Computed values

When a Ga dangling bond (backed by three N) with Si in place of the Ga near the interface of Al2SiO5 on GaN(0001) (d = 0.8 Å into GaN, interface 1: Ga-polar GaN(0001)/Al2SiO5) is calculated with HSE (remark: one site in one model), the net spin magnetic moment in charge state +2 is 0.00 Bohr magnetons, the d_min of the Si atom (bond to N, q = +2) is 1.699 angstrom and the atomic charge of Si in the intrinsic atomic orbital basis, charge state +2 is 1.49 e.

When ruthenium at the coincidence-lattice interface between the (110) face of Mo and the (001) face of TiN (solute at the most open of the Mo sites, 0.84 nm² of interface per solute, matching 12:10 surface unit cells, rotated 26.2°, TiN at -1.9% and -4.1% strain) is calculated with r²SCAN (remark: not checked against measurements; an idealized interface, with no sites tried inside the TiN), the solute segregation energy, referenced to a substitutional site in bulk Mo (negative values favour segregation) is -0.66 eV.